Simulation summary

RPBE ΔSCF on r2SCAN+rVV10 geometries run on bare (111)-oriented copper surface, surface Cu atom (bonded to 9 Cu, and to C of the adsorbate; 0.1 Å above the adsorbate-free surface's top heavy atom; one of 3 alike) beside reacted tricarbonyl(1,3-cyclohexadiene)ruthenium (split into C8H8O2Ru (on Cu) and CO (on Cu)), adsorbate coverage of 1.14 per nm² (remark: its lab check passed, but had no case like this; other products may be lower) finished: binding energy of the Cu 2p3/2 photoemission line (zero at the Fermi level, calibrated using one measured line) = 933.01 eV, Cu 2p3/2 BE shift from the substrate signal = 0.20 eV